First-principles data

Formula	Symmetry	System	Method	Remark	m_e* [mₑ]
tin monoselenide (SnSe)	P2_1/m	-	HSE06	-	0.18
LuH2Br	R-3m	-	r2SCAN+D3(BJ)	-	0.61
Ga2Al2SbP3	Pm	-	PBEsol	-	0.15
WMoSTeSe2	Cm	-	LMBJ	-	0.66
SnSSe	C2/m	two-dimensional (2D) nanosheet, layer number N = 1	HSE06+D3	-	0.32
NaLiTeF6	P312	-	LDA	-	1.65
Cs2SO3	P-3m1	-	HSE06	doubtful	1.03
Cu3AgCd2I8	C2	-	GFN1-xTB (tight binding)	-	0.37